Y5PtAu4 (space group P4/mmm), (110) surface, 7.5 Å film / vdW-DF3-opt2 (remark: doubtful: it includes the strain energy of another functional's geometry) / surface energy: 1.21 J/m²
AlCuMg$_3$PtY$_3$ (space group P3), Pt$_{i}^{0}$, 27-atom supercell / DFT-r2SCAN / density of states within about 0.4 eV of the Fermi level: 0.616 states/eV per atom
Au$_4$HfSc (space group C2/m) / PET-OMat-S (machine-learned potential) / formation energy: -0.74 eV per atom
GeMoZr(001) (space group Pnma), film 4.1 angstroms in thickness / DFT-r2SCAN / mean distance to the nearest neighbour: 2.665 Å / distance between the film's outermost nuclei: 2.591 Å / shortest distance between two atoms: 2.592 Å
ordered V$_2$In$_{0.5}$Al$_{0.5}$C (space group P-6m2) / DFT-HSE06 / density of states within about 0.2 eV of the Fermi level: 0.452 states/eV per atom
B$_6$CrHf$_2$(10-10) (space group P6/mmm), film 18.4 angstroms in thickness / DFT-r2SCAN (remark: doubtful) / work function: 4.40 eV
In(0001) (space group P6$_3$/m), film 9.8 angstroms in thickness / DFT-HSE06 / calculated band gap: 0.00 eV [expt.: bulk In (phase not stated): band gap 0 eV (a metal, no gap)]
Ge$_2$HfO$_9$Sr$_3$ (space group P-3m1), S$_{O}$ (next to 1 Ge and 1 Hf), substitution level 1/27 / DFT-r2SCAN / substitution energy: 4.56 eV
NiSi$_2$, (311) film, slab thickness of about 15 Å / DFT-r2SCAN / density of states within about 0.2 eV of the Fermi level: 0.191 states/eV per atom
Ca$_2$PdSi$_3$Zn$_4$ (space group P-4m2), Na$_{Ca}$, substitution level 1/8 / DFT-PBEsol / density of states within about 0.4 eV of the Fermi level: 0.325 states/eV per atom
Ag$_7$Pd$_2$(0001) (space group P-31m), film 6.9 angstroms in thickness / r2SCAN+SOC (remark: doubtful: it includes the strain energy of another functional's geometry) / surface energy: 0.95 J/m²
SrMgPdAg (space group R3m), (11-20) surface, 11.5 Å film / DFT-r2SCAN / work function: 3.32 eV